We ran r²SCAN on HSE06 geometries on N_i in beta-silicon nitride (spin-1/2 center with charge 0, near-Cs symmetry) and found that its net unpaired spin on all nitrogen atoms combined is 0.95 electrons and its net unpaired spin on all silicon atoms combined is 0.05 electrons.
We ran r²SCAN+rVV10 on H2 on the 2×1 reconstructed Ge(100) surface terminated by one Cl per dimer atom (molecular adsorption, coverage 0.78 nm⁻²) and found that its surface distortion energy is 0.00 eV, its adsorbate strain energy (distortion/interaction analysis) is 0.00 eV, its interaction energy of the deformed adsorbate and surface is -0.04 eV, its ΔEc,nl on adsorption (nonlocal dispersion term) is -0.03 eV, its change in zero-point energy upon adsorption is 0.02 eV and its highest harmonic ν̃ of the adsorbate is 4406 1/cm.
When the reaction CH2CHCHC* + O* → CHCHCHC* + OH* on Ru(10-11) is calculated with harmonic transition-state theory on rev-vdW-DF2 (remark: this method missed its lab check on barriers; a lower path, on which other bonds change too, may exist), the log10 of the forward rate coefficient in s⁻¹ per surface site at 200 °C, for unit coverages of the reactants is -2.2, the log10 of the forward rate coefficient in s⁻¹ per surface site at 300 °C, for unit coverages of the reactants is 0.5, the log10 of the forward rate coefficient in s⁻¹ per surface site at 400 °C, for unit coverages of the reactants is 2.4 and the log10 of the reverse rate coefficient in s⁻¹ per surface site at 300 °C, for unit coverages of the reacting species is 1.3.
When one absorbed water molecule (undissociated or split into a hydroxyl pair) in amorphous InGaZnO4 prepared at a cooling rate of 3 K/ps (at a site beside a void where it rests at charge 0 as two hydroxyls, with O bonded to Ga at 1.91 Å, Zn at 2.01 Å, Zn at 2.09 Å, and O bonded to Ga at 2.01 Å, In at 2.26 Å, Fermi level at the conduction band minimum, against water vapour) is calculated with r²SCAN (remark: a learned potential made the glass; not checked against measurements, and a related check on crystals missed; without dispersion; one site in one model), the energy required to form the defect in charge state 0 is -1.46 eV.
We ran r²SCAN ΔSCF on r²SCAN+rVV10 geometries on a C atom (bonded to 3 H and Si; one of 6 alike) of intact adsorbed SiMe3(NHSiMe3) on hydroxylated m-HfO2(-111) with terminal and bridging OH coverages of 2.3 and 2.3 nm⁻² (at a coverage of 0.76/nm²) (remark: not checked against measurements) and found that its core-level C 1s binding-energy shift (relative to C bonded to 3 H and Si in gaseous SiMe3(NHSiMe3)) is -0.21 eV, its initial-state part of the C 1s shift (relative to C bonded to 3 H and Si in gaseous SiMe3(NHSiMe3)) is 0.71 eV and its final-state (screening) part of the C 1s shift (relative to C bonded to 3 H and Si in gaseous SiMe3(NHSiMe3)) is -0.92 eV.
When HBr-covered MgO(100) (5.7 HBr/nm², initially bare) (1.41 nm² slab cell) is calculated with r²SCAN+rVV10 (remark: a rebuilt layer, which a real surface needn't reach), the valence band edge of the top half of the slab, referenced to the vacuum level is -7.52 eV and the conduction band edge of the slab's upper half on the absolute (vacuum) scale is -2.84 eV.
When the gas-phase reaction Al(CH3CH(CH3)O)(CH3)2 + SiH3OH → Al(CH3CH(CH3)O)(OSiH3)(CH3) + CH4 (second reactant: a molecular model of a lone silanol, in its smallest model; surface modeled: silica) is calculated with PBE0-D3(BJ)//ωB97X-D3(BJ) (remark: not checked against measurements), the ΔH_rxn at 298 K is -162.2 kJ/mol.
When Si nitride Si-N bond cleavage by OH⁻ (Si(OH)3-N(SiH3)2 cluster, aqueous phase) (with 3 extra explicit water molecules and 1 M etchant, via an associative route) is calculated with r²SCAN-D4/SMD//B3LYP-D4 (remark: this method missed its lab check; the change with temperature is unreliable; ωB97M-V's Si-N barriers are far below those from measured etch rates), the log10 of the reaction rate per bond in 1/s from the Eyring equation at 80 °C with 1 M etchant is 2.2.
We ran HSE06 + transition-state theory with a kT/h prefactor on a regular O atom near the interface of amorphous Al2O3 on β-Ga2O3(-201) (3.1 Å into the amorphous Al2O3 from interface 1, total charge +1, reaction: O-H → H on another O, sought towards the channel's middle) (remark: one path at one site in one model; not checked against measurements) and found that its log10(k_rev/s⁻¹) with zero-point energy correction at 125 °C is 10.5 and its log10(k_rev/s⁻¹) with zero-point energy correction at 400 °C is 11.7.
When the boundary in a bicrystal of MnP-type NiSi twinned on (102) is calculated with r²SCAN + Landauer transport (remark: this method missed its lab check on pure metals' clean boundaries), the Sharvin-corrected specific resistance is 1.12 fΩ m², the mean electron reflectivity is 39.5 % and the Landauer conductance per unit cross-sectional area is 0.3533 ×10¹⁵ S/m².
When the gas-phase reaction AlH2F → AlHF + H is calculated with a collision-limit estimate on ωB97M(2)//PBE0-D3(BJ) with Lindemann falloff (remark: not checked against measurements), the log10(k_max / s⁻¹) at 300 °C in 100 Pa N2, with k_max an upper bound on the rate constant is -20.1.
When CF3I adsorbed on bare Cu(111) (coverage 1.14 per nm², intact) is calculated with vdW-DF2 (remark: the same calculation in r2SCAN+rVV10 missed its lab check), the E_ads (negative for stable adsorption) is -0.35 eV.